With DFT (r2SCAN), we obtain for BiCm3O3 in C2/m a m*_DOS (electrons) of 0.27 m_e, an electron effective density of states (Nc) at 300 K of 3.4e+18 cm⁻³, an energy separation to the next conduction band of the same spin of 0.22 eV, a hole mass of 0.33 m_e, a density of states effective mass of holes of 1.9 m_e and a valence band effective density of states Nv at 300 K of 6.5e+19 cm⁻³.
Calculations on Cs2NaAu3(CN)6 in P63/mmc with DFT (r2SCAN) yield a m*_DOS (electrons) of 0.57 m_e, an electron effective density of states (Nc) at 300 K of 1.1e+19 cm⁻³, an energy separation between the two lowest conduction bands of 0.00 eV, a hole mass of 1.5 m_e, a density of states effective mass of holes of 3.6 m_e and a valence band effective density of states Nv at 300 K of 1.7e+20 cm⁻³.
With r2SCAN+rVV10, we obtain for Ba2CdO2I2 in C2/m a m*_DOS (electrons) of 0.41 m_e, an electron effective density of states (Nc) at 300 K of 6.6e+18 cm⁻³, an energy separation between the two lowest conduction bands of 1.22 eV, a hole mass of 3.0 m_e, a density of states effective mass of holes of 9.1 m_e and a valence band effective density of states Nv at 300 K of 6.8e+20 cm⁻³.
With r2SCAN+rVV10, we obtain for Fr3K2H5 in C2/m a m*_DOS (electrons) of 0.83 m_e, an electron effective density of states (Nc) at 300 K of 1.9e+19 cm⁻³, an energy separation between the two lowest conduction bands of 0.91 eV, a hole mass of 0.77 m_e, a density of states effective mass of holes of 0.84 m_e and a valence band effective density of states Nv at 300 K of 1.9e+19 cm⁻³.
Calculations on Cs2AcPuO6 in Fm-3m with DFT (r2SCAN) yield a m*_DOS (electrons) of 25 m_e, an electron effective density of states (Nc) at 300 K of 3e+21 cm⁻³, an energy separation to the next conduction band of the same spin of 0.00 eV, a hole mass of 1.4 m_e, a density of states effective mass of holes of 2.9 m_e and a valence band effective density of states Nv at 300 K of 1.2e+20 cm⁻³.
With r2SCAN+U, we obtain for Sr2CrTiO6 in C2/m a m*_DOS (electrons) of 1.1 m_e, an electron effective density of states (Nc) at 300 K of 2.8e+19 cm⁻³, an energy separation to the next conduction band of the same spin of 1.26 eV, a hole mass of 2.8 m_e, a density of states effective mass of holes of 3.7 m_e and a valence band effective density of states Nv at 300 K of 1.8e+20 cm⁻³.
With r2SCAN+U, we obtain for Li3Mn2Cl7 in Cmc21 a m*_DOS (electrons) of 5.6 m_e, an electron effective density of states (Nc) at 300 K of 3.3e+20 cm⁻³, an energy separation to the next conduction band of the same spin of 0.00 eV, a hole mass of 8.2 m_e, a density of states effective mass of holes of 5.9 m_e and a valence band effective density of states Nv at 300 K of 3.6e+20 cm⁻³.
With r2SCAN+rVV10, we obtain for C12H14ClNO2S in P-1 a m*_DOS (electrons) of 7.0 m_e, an electron effective density of states (Nc) at 300 K of 4.7e+20 cm⁻³, an energy separation between the two lowest conduction bands of 0.12 eV, a hole mass of 16 m_e, a density of states effective mass of holes of 12 m_e and a valence band effective density of states Nv at 300 K of 1e+21 cm⁻³.
Calculations on Cs2Pd3(P2O7)2 in Cmc21 with DFT (r2SCAN) yield a m*_DOS (electrons) of 9.5 m_e, an electron effective density of states (Nc) at 300 K of 7.3e+20 cm⁻³, an energy separation between the two lowest conduction bands of 0.00 eV, a hole mass of 11 m_e, a density of states effective mass of holes of 8.8 m_e and a valence band effective density of states Nv at 300 K of 6.6e+20 cm⁻³.
Calculations on C8H8O4F2 in P-1 with r2SCAN+rVV10 yield a m*_DOS (electrons) of 3.2 m_e, an electron effective density of states (Nc) at 300 K of 1.4e+20 cm⁻³, an energy separation between the two lowest conduction bands of 2.12 eV, a hole mass of 3.6 m_e, a density of states effective mass of holes of 6.5 m_e and a valence band effective density of states Nv at 300 K of 4.2e+20 cm⁻³.
With r2SCAN+U, we obtain for V4O7F5 in P1 a m*_DOS (electrons) of 6.8 m_e, an electron effective density of states (Nc) at 300 K of 4.5e+20 cm⁻³, an energy separation to the next conduction band of the same spin of 0.05 eV, a density of states effective mass of holes of 25 m_e, a valence band effective density of states Nv at 300 K of 3.1e+21 cm⁻³ and a splitting between the top valence band and the next same-spin band of 1.46 eV.
With r2SCAN+rVV10, we obtain for RbPaSeS2 in P4/mmm a m*_DOS (electrons) of 7.9 m_e, an electron effective density of states (Nc) at 300 K of 5.5e+20 cm⁻³, an energy separation between the two lowest conduction bands of 0.00 eV, a hole mass of 0.57 m_e, a density of states effective mass of holes of 1.9 m_e and a valence band effective density of states Nv at 300 K of 6.4e+19 cm⁻³.
Calculations on C9H13N5S2 in P-1 with r2SCAN+rVV10 yield a m*_DOS (electrons) of 7.3 m_e, an electron effective density of states (Nc) at 300 K of 5e+20 cm⁻³, an energy separation between the two lowest conduction bands of 0.01 eV, a hole mass of 5.6 m_e, a density of states effective mass of holes of 5.4 m_e and a valence band effective density of states Nv at 300 K of 3.2e+20 cm⁻³.
With r2SCAN+rVV10, we obtain for C12H15ClN4O7 in P-1 a m*_DOS (electrons) of 6.6 m_e, an electron effective density of states (Nc) at 300 K of 4.3e+20 cm⁻³, an energy separation between the two lowest conduction bands of 0.08 eV, a hole mass of 27 m_e, a density of states effective mass of holes of 13 m_e and a valence band effective density of states Nv at 300 K of 1.2e+21 cm⁻³.
Calculations on Cs3BaGe2Cl9 in P-3m1 with r2SCAN+rVV10 yield a m*_DOS (electrons) of 1.4 m_e, an electron effective density of states (Nc) at 300 K of 4.2e+19 cm⁻³, an energy separation between the two lowest conduction bands of 0.00 eV, a hole mass of 0.48 m_e, a density of states effective mass of holes of 0.45 m_e and a valence band effective density of states Nv at 300 K of 7.5e+18 cm⁻³.
With DFT (r2SCAN), we obtain for MgBeSi2P4 in I-4 a m*_DOS (electrons) of 0.41 m_e, an electron effective density of states (Nc) at 300 K of 6.7e+18 cm⁻³, an energy separation between the two lowest conduction bands of 0.89 eV, a hole mass of 0.65 m_e, a density of states effective mass of holes of 2.0 m_e and a valence band effective density of states Nv at 300 K of 6.9e+19 cm⁻³.
Calculations on Cs2HfTe3O12 in R-3m with DFT (r2SCAN) yield a m*_DOS (electrons) of 0.42 m_e, an electron effective density of states (Nc) at 300 K of 6.8e+18 cm⁻³, an energy separation between the two lowest conduction bands of 3.14 eV, a hole mass of 2.9 m_e, a density of states effective mass of holes of 8.5 m_e and a valence band effective density of states Nv at 300 K of 6.2e+20 cm⁻³.
Calculations on Nb2Co2GaSb in I-42d with DFT (r2SCAN) yield a m*_DOS (electrons) of 0.98 m_e, an electron effective density of states (Nc) at 300 K of 2.4e+19 cm⁻³, an energy separation between the two lowest conduction bands of 0.00 eV, a hole mass of 0.69 m_e, a density of states effective mass of holes of 1.1 m_e and a valence band effective density of states Nv at 300 K of 3.1e+19 cm⁻³.
Calculations on C16H12BrMnN2O3S in P-1 with r2SCAN+rVV10 yield a m*_DOS (electrons) of 8.1 m_e, an electron effective density of states (Nc) at 300 K of 5.7e+20 cm⁻³, an energy separation between the two lowest conduction bands of 0.06 eV, a hole mass of 4.1 m_e, a density of states effective mass of holes of 5.5 m_e and a valence band effective density of states Nv at 300 K of 3.3e+20 cm⁻³.
With DFT (r2SCAN), we obtain for Rb3BiV2O8 in P-3m1 a m*_DOS (electrons) of 9.3 m_e, an electron effective density of states (Nc) at 300 K of 7.1e+20 cm⁻³, an energy separation between the two lowest conduction bands of 0.00 eV, a hole mass of 12 m_e, a density of states effective mass of holes of 12 m_e and a valence band effective density of states Nv at 300 K of 1e+21 cm⁻³.
Calculations on RbBiBr4 in C2/c with r2SCAN+rVV10 yield a m*_DOS (electrons) of 7.4 m_e, an electron effective density of states (Nc) at 300 K of 5e+20 cm⁻³, an energy separation between the two lowest conduction bands of 0.00 eV, a hole mass of 2.6 m_e, a density of states effective mass of holes of 4.4 m_e and a valence band effective density of states Nv at 300 K of 2.3e+20 cm⁻³.
With r2SCAN+rVV10, we obtain for Tl2InPuBr8 in P2/m a m*_DOS (electrons) of 7.3 m_e, an electron effective density of states (Nc) at 300 K of 4.9e+20 cm⁻³, an energy separation to the next conduction band of the same spin of 0.09 eV, an energy distance to the bottom of the conduction band of opposite spin of 0.42 eV, a density of states effective mass of holes of 18 m_e and a valence band effective density of states Nv at 300 K of 1.9e+21 cm⁻³.
Calculations on Li2MnP2O7 in P21/c with r2SCAN+U yield a m*_DOS (electrons) of 0.34 m_e, an electron effective density of states (Nc) at 300 K of 4.9e+18 cm⁻³, an energy separation to the next conduction band of the same spin of 0.78 eV, an energy distance to the bottom of the conduction band of opposite spin of 0.42 eV, a hole mass of 13 m_e and a density of states effective mass of holes of 5.4 m_e.
Calculations on hydrogen (H) in P63/mmc with r2SCAN+rVV10 yield a m*_DOS (electrons) of 0.84 m_e, an electron effective density of states (Nc) at 300 K of 1.9e+19 cm⁻³, an energy separation between the two lowest conduction bands of 4.70 eV, a hole mass of 5.0 m_e, a density of states effective mass of holes of 20 m_e and a valence band effective density of states Nv at 300 K of 2.3e+21 cm⁻³.
Calculations on Ca2CrNbO6 in I4/m with r2SCAN+U yield a m*_DOS (electrons) of 2.0 m_e, an electron effective density of states (Nc) at 300 K of 6.9e+19 cm⁻³, an energy separation to the next conduction band of the same spin of 0.05 eV, a hole mass of 4.9 m_e, a density of states effective mass of holes of 8.2 m_e and a valence band effective density of states Nv at 300 K of 5.8e+20 cm⁻³.
With r2SCAN+U+rVV10, we obtain for Rb3K3MnBr8 in R-3m a m*_DOS (electrons) of 0.27 m_e, an electron effective density of states (Nc) at 300 K of 3.5e+18 cm⁻³, an energy separation to the next conduction band of the same spin of 1.57 eV, an energy distance to the bottom of the conduction band of opposite spin of 0.30 eV, a hole mass of 14 m_e and a density of states effective mass of holes of 9.2 m_e.
With r2SCAN+rVV10, we obtain for RbLa2CuSe3S in Cmcm a m*_DOS (electrons) of 0.80 m_e, an electron effective density of states (Nc) at 300 K of 1.8e+19 cm⁻³, an energy separation between the two lowest conduction bands of 0.00 eV, a hole mass of 4.1 m_e, a density of states effective mass of holes of 6.2 m_e and a valence band effective density of states Nv at 300 K of 3.8e+20 cm⁻³.
With r2SCAN+rVV10, we obtain for K3Na3CdCl8 in R-3m a m*_DOS (electrons) of 0.53 m_e, an electron effective density of states (Nc) at 300 K of 9.6e+18 cm⁻³, an energy separation between the two lowest conduction bands of 1.81 eV, a hole mass of 5.5 m_e, a density of states effective mass of holes of 12 m_e and a valence band effective density of states Nv at 300 K of 9.9e+20 cm⁻³.
Calculations on Na2Tl3Br5 in C2/m with r2SCAN+rVV10 yield a m*_DOS (electrons) of 0.86 m_e, an electron effective density of states (Nc) at 300 K of 2e+19 cm⁻³, an energy separation between the two lowest conduction bands of 1.01 eV, a hole mass of 1.2 m_e, a density of states effective mass of holes of 1.3 m_e and a valence band effective density of states Nv at 300 K of 3.7e+19 cm⁻³.
With DFT (r2SCAN), we obtain for Na3Cr3TiSe8 in R-3m a m*_DOS (electrons) of 3.0 m_e, an electron effective density of states (Nc) at 300 K of 1.3e+20 cm⁻³, an energy separation to the next conduction band of the same spin of 0.00 eV, an energy distance to the bottom of the conduction band of opposite spin of 0.15 eV, a hole mass of 0.94 m_e and a density of states effective mass of holes of 1.5 m_e.
With r2SCAN+U, we obtain for iron(III) metaphosphate (FeP3O9) in P-1 a m*_DOS (electrons) of 22 m_e, an electron effective density of states (Nc) at 300 K of 2.5e+21 cm⁻³, an energy separation to the next conduction band of the same spin of 0.01 eV, a hole mass of 9.9 m_e, a density of states effective mass of holes of 6.9 m_e and a valence band effective density of states Nv at 300 K of 4.6e+20 cm⁻³.
With r2SCAN+rVV10, we obtain for Rb2TiSeS2 in P-1 a m*_DOS (electrons) of 11 m_e, an electron effective density of states (Nc) at 300 K of 9.8e+20 cm⁻³, an energy separation between the two lowest conduction bands of 0.78 eV, a hole mass of 5.1 m_e, a density of states effective mass of holes of 8.5 m_e and a valence band effective density of states Nv at 300 K of 6.2e+20 cm⁻³.